With PBEsol, we obtain for FeB2 (Pnma) a D_calc of 6.10 g/cm3.
Calculations on the (20-1) surface of Au2TlBi2 (C2/m) with RPBE (remark: relaxed again to a c axis 6% longer than its try's) yield a hydrogen adsorption energy calculated with the RPBE functional of 0.55 eV, a sulfur adsorption energy calculated with the RPBE functional of -0.05 eV and a ΔE_H* − ΔE_S* (RPBE) of 0.60 eV.